First-principles data

1. η-Nb₃Ni₂Si: r2SCAN meta-GGA superconducting gap 0.57 meV, gap spread 37 %, London penetration depth 160 nm, coherence length 30 nm, Sommerfeld coefficient with phonon enhancement 19 mJ/(K² mol of formula units), states of both spins at Fermi level 0.78 per eV per atom
2. In₂TeS₄ (space group I4/m, #87), free carriers (electrons): r2SCAN + SOC Seebeck coefficient at 300 K (doping 1e+18 per cm³) -465 μV/K, Seebeck coefficient at 300 K (doping 1e+19 per cm³) -271 μV/K, Seebeck coefficient at 300 K (doping 1e+20 per cm³) -106 μV/K, Seebeck coefficient at 300 K (doping 1e+21 per cm³) -23 μV/K